compound, case, functional, remark, mean Born dynamical charge of sodium in the a direction [e], average Born dynamical charge of Na along b [e], mean Na Born charge Z* parallel to the c axis [e], mean Born dynamical charge of tantalum in the a direction [e], average Born dynamical charge of Ta along b [e], mean Ta Born charge Z* parallel to the c axis [e]
perovskite NaTaO3, "(111) film at 0% biaxial strain, space group P21/c, pseudocubic axes a ≤ b ≤ c", PBEsol on r2SCAN+rVV10 geometries, not checked against measurements; functionals give different space groups, 1.07, 1.07, 1.08, 8.31, 8.31, 8.32